1. tolbachite (CuCl2): r2SCAN+rVV10 shifted to the HSE06 gap direct absorption onset at α = 1 μm⁻¹ 2.90 eV, calculated absorption onset relative to the band gap 0.02 eV, direct absorption onset at α = 10 μm⁻¹ 3.03 eV, α at 589 nm (direct transitions only) 0.00 per μm, ideal solar cell efficiency for a 0.5 μm thick absorber with direct absorption only 5.7 %
2. LaRh2IrGa4 in R-3m, no. 166: DFT (r2SCAN) L* (CIELAB colour) 74, redness (a*) -3, b* coordinate in CIELAB colour space 2, CIELAB chroma C* 3
3. Ca8Pt2Au3 in Cmmm: DFT (r2SCAN) modulus of rigidity (G) 15.8 GPa, tensile modulus 42.3 GPa, Poisson's ratio 0.34, mass density 6.11 g/cm³, incompressibility K 44.8 GPa, universal elastic anisotropy (AU) 1.6
4. Ca2Au4Zn3Ge in P-4m2: DFT (r2SCAN) reflectance at 450 nm 72 %, reflectance at 550 nm 74 %, reflectance at 633 nm 74 %, reflectance at 650 nm 73 %
5. K3BiZn2O6 in C2/m, no. 12: hybrid DFT (HSE06) calculated E_gap 2.9 eV
6. C8H14O8 in P-1: r2SCAN+rVV10 C11 37.5 GPa, C12 12.4 GPa, C13 7.6 GPa, C22 37.4 GPa, C23 11.7 GPa, C33 25.6 GPa
7. Rb2Tl2Te2Se in C2/m, no. 12: hybrid DFT (HSE06) calculated Eg^SOC 0.08 eV
8. ZrRhCu2 in I4/mmm, no. 139: DFT (r2SCAN) n(Zr 4d) per atom summed over filled states 3.1, occupied Zr 4d band center relative to the Fermi level -3.31 eV, n(Rh 4d) per atom summed over filled states 8.4, occupied Rh 4d band center relative to the Fermi level -3.07 eV, n(Cu 3d) per atom summed over filled states 9.7, occupied Cu 3d band center relative to the Fermi level -3.36 eV
9. CaMnOSe in Pnma, no. 62: DFT (r2SCAN) volume per atom 20 Å³/atom
10. BaZn6Ge2 in P4/mmm, no. 123: DFT (r2SCAN) reflectance at 450 nm 66 %, reflectance at 550 nm 59 %, reflectance at 633 nm 58 %, reflectance at 650 nm 58 %
11. BaScO3 in Pm-3m, no. 221: DFT (r2SCAN) reflectance trough wavelength 520 nm, reflectivity at the dip wavelength 1 %
12. C15H17O4P in P21, no. 4: r2SCAN+rVV10 energy separation ΔE to the next valence band 0.03 eV